DFT results

crystal, case, functional, remark, formation energy of the 0 charge state [eV]
Si on Hf's site near the interface of HfO2/SiO2 on Si(001), "0.2 Å into the amorphous SiO2 from interface 3, the second interface of SiO2 with HfO2, at a site bonded to 6 O, Fermi level at the VBM of Si, against Si and hcp Hf", HISS, one site in one model; a hybrid's energy for a metal is a doubtful reference; not checked against measurements, 3.58